Simulation summary

YLuAl₂O₆ (I4̄2m), at a pressure of 5 GPa; PET-OMat-S (machine-learned potential) (remark: without LO-TO splitting); top zone-centre optical mode: 807 cm^-1
InBNP (P3m1); PBE+D3 (remark: without LO-TO splitting); top zone-centre optical mode: 918 cm^-1